Calculated properties

At the DFT (PBEsol) level, InHf6N3 (space group P21/m) shows a crystal density of 13.04 g/cc, an E_hull (compound itself excluded from the hull) of 71 meV atom⁻¹ and a DOS at the Fermi level of 0.53 per eV per atom.
At the r2SCANh level, Pd4SiSb (space group Pnma, No. 62) shows a magnetic moment per atom of 0.00 μ_B/atom.
According to r2SCAN meta-GGA, the (10-11) surface of α-Ti (space group P63/mmc) has a meta-GGA (r2SCAN) adsorption energy for *F of -3.161 eV.
According to r2SCAN meta-GGA, the (0001) facet of Hf-Mn-Ni compound HfMnNi6 (space group P6_3/mmc, No. 194) (slab: large) has a meta-GGA (r2SCAN) adsorption energy for *H of -0.81 eV, a r2SCAN Ead(CO) of -2.134 eV and a r2SCAN adsorption energy of H relative to that of CO of 1.32 eV.
According to r2SCAN meta-GGA, neodymium indium selenide (Nd4InSe3) (space group I4/mmm, No. 139) (remark: 4f moments left out) has a magnetic moment per atom of 0.00 μ_B/atom.
At the r2SCAN+rVV10 level, lithium barium phosphide (LiBaP) (space group P6_3/mmc, No. 194) shows a formation energy from the elements of -1.12 eV per atom.
According to r2SCAN meta-GGA, magnesium hafnium bismuth nitride (Mg15Hf48BiN16) (space group Fmm2, No. 42) has a modulus of rigidity of 77 GPa and a Young's modulus of elasticity of 191 GPa.
According to DD-r2SCANH with spin-orbit coupling, calcium gallium sulfide (CaGa2S4) (space group Cccm, No. 66) has an energy by which the lowest direct gap exceeds the band gap with the DD-r2SCANH functional of 0.12 eV.
According to RPBE, the (100) facet of half-Heusler ScPdBi has a ΔE_H (RPBE) of 0.12 eV.
At the r2SCAN meta-GGA level, Zr4AlN2 (space group P63/mmc) shows an E_hull (compound itself excluded from the hull) of 80 meV atom⁻¹, an E_coh of 6.39 eV per atom and a DOS at the Fermi level of 0.57 per eV per atom.
According to r2SCAN meta-GGA, zirconium nickel arsenide (Zr2NiAs2) (space group P6_3/mmc, No. 194) has a crystal density of 7.41 g/cc, an E_hull (compound itself excluded from the hull) of -32 meV atom⁻¹, an E_coh of 5.50 eV per atom and a DOS at the Fermi level of 0.16 per eV per atom.
At the the study of doping limits (r2SCAN, against HSE06's band edges) level, zircon-type TmPO4 shows a CBM energy minus n-type Fermi-level pinning energy of 1.95 eV and a p-type doping limit above the VBM of 0.55 eV.
At the r2SCAN meta-GGA level, HfTaCN (space group P4/mmm, No. 123) shows a magnetic moment per atom of 0.00 μ_B/atom.
At the derived from HSE06, and from the study of self-trapping (r2SCAN+rVV10, with the carrier's self-interaction removed), with any spin-orbit correction level, Ba3OTe2 (space group Pnma, No. 62) shows a calculated conduction band minimum relative to the small hole polaron level, with any spin-orbit correction to Eg of 1.82 eV.
At the r2SCAN meta-GGA level, Ti2NbMo2 (space group R-3m) shows a cell volume per atom of 16.4 Å³/atom.
At the BEEF-vdW level, zirconium tantalum nitride (ZrTaN3) (space group Ibca, No. 73) (compare: mixture) shows an energy of formation ΔEf at the BEEF-vdW level of -1.239 eV per atom, a formation energy uncertainty from the BEEF-vdW ensemble of 0.237 eV per atom, an uncertainty in the energy above the competing-phase mixture of 12 meV atom⁻¹ and a proportion of ensemble members predicting it to be more stable than the competing-phase mixture of 90 %.
According to r2SCAN meta-GGA, zirconium niobium antimonide (ZrNbSb) (space group I4/mmm, No. 139) has a cell volume per atom of 21.2 Å³/atom.
According to HSE06 hybrid DFT, sodium strontium bromide (Na6SrBr8) (space group Fm-3m, No. 225) has a calculated lowest direct bandgap of 5.50 eV.
According to r2SCAN meta-GGA, the (100) facet of aluminum tin oxide (Al2SnO5) (space group Cmcm, No. 63) has a surface formation energy of 1.25 J m-2.
At the r2SCAN+U ΔSCF, scaled to measurement level, calcio-olivine (Ca2SiO4) shows an energy of the first 4f → 5d absorption band of Eu²⁺ of 1.87 eV and a spectral position of the Eu(II) 5d-4f emission of 1.31 eV.
According to G₀W₀@r2SCAN, chalcopyrite BeSiAs2 has a calculated Eg^G₀W₀ of 1.92 eV.
At the r2SCAN meta-GGA level, LiSrMgGaS4 (space group I-4, No. 82) shows a formation energy from the elements of -1.59 eV per atom.
At the the study of adsorption in HSE06 (starting from r2SCAN+rVV10's structures) level, the (0001) facet of Zr3Te2S4 (space group P3m1, No. 156) (remark: on one of two sides that nearly tie) shows an Ead of H using HSE06 of 0.98 eV.
According to r2SCAN meta-GGA, the (31-2) surface of Sc2NbCrC3 (space group C2/m) has a surface formation energy of 1.53 J m-2.